formula  case  functional  remark  result
bare Si(111), with adatoms and rest atoms (2×2)  C atom (bonded to 3 H and C; one of 2 alike) of intact adsorbed acetylacetone (enol), coverage 0.65 per nm²  HSE06 ΔSCF on r2SCAN+rVV10 geometries  the real surface's full reconstruction is left out; at best metastable, as a reacted form is lower  C 1s BE (vs. E$_{vac}$ of the adsorbate-free surface, one-point calibration to experiment) 289.30 eV
non-crystalline In-Zn oxide of metal composition In:Zn = 1:5  Zn atom (bonded to 3 O; to 4 O without the defect; 3.78 Å from the defect) at an O vacancy (charge 0; the missing O was bonded to 1 In and 3 Zn; nearest metals Zn at 1.7 Å, Zn at 1.7 Å, Zn at 1.7 Å, In at 2.5 Å and In at 3.4 Å)  r²SCAN  not checked against measurements; a learned potential made the glass; with the core hole its sign may differ  Zn 1s BE shift (initial state only) vs. mean Zn BE of the defect-free film 0.74 eV; Zn 1s binding energy shift in the initial-state approximation, relative to the same atom without the defect 0.45 eV